| Formula | Method | Relaxation energy E_rel of the first electron [eV] | Vertical excitation energy of the first trapped electron to the conduction band edge [eV] | Effective correlation energy U_eff [eV] |
|---|---|---|---|---|
| 4-fold vacancy next to two Sn atoms in polar HfO2 (Δμ(O) = −2 eV) | VASP (PBEsol, Makov-Payne) | 1.19 | 3.54 | -0.368 |